Conduction electrons in orthorhombic CaBr2 was studied in r2SCAN + SOC, where its Seebeck coefficient S at T = 600 K and doping concentration 1e+18 cm⁻³ equals -592 μV/K, its Seebeck coefficient S at T = 600 K and doping concentration 1e+19 cm⁻³ equals -395 μV/K, its Seebeck coefficient S at T = 600 K and doping concentration 1e+20 cm⁻³ equals -215 μV/K and its Seebeck coefficient S at T = 600 K and doping concentration 1e+21 cm⁻³ equals -115 μV/K.
NaLiNb2Se4 (sodium lithium niobium selenide) (P-3m1) (at 600 K) was studied in DFT (r2SCAN), where its lattice thermal conductivity κL in the a direction equals 5.3 W/mK, its phonon thermal conductivity along b equals 5.3 W/mK and its κph ∥ c equals 1.1 W/mK.
Within DFT (r2SCAN), In2SnSiP4 (Fmm2) (at 300 K) (remark: metallic, and in good metals electrons carry most of the heat; the lattice part leaves out scattering by electrons, so may be too high) is found to have an a-axis lattice thermal conductivity of a single 100 nm grain of 4.1 W/mK, a phonon thermal conductivity in the b direction inside one 100 nm grain of 3.8 W/mK and an intragranular κ_lat along the c axis (grain size 100 nm) of 3.3 W/mK.
Al5P3Se3 (Pmm2) was studied in DFT (r2SCAN), where its fixed-lattice el-ph contribution to dE_g/dT at 300 K equals -0.51 meV/K, its zero-point vibrational correction to the bandgap without lattice expansion equals -121 meV and its fixed-lattice el-ph ΔEg(300 K) including ZPR equals -224 meV.